r²SCAN predicts that orthorhombic SrLa3Co (Cmmm, No. 65) has a ρλ along the worst axis of 26.5 ×10⁻¹⁶ Ω m². r²SCAN predicts that rhombohedral ZrTi2Fe9 (R-3m, No. 166) has a mean Bader effective charge QB of Zr of 1.60 e, a mean Bader effective charge QB of Ti of 1.28 e and a mean Bader effective charge QB of Fe of -0.46 e.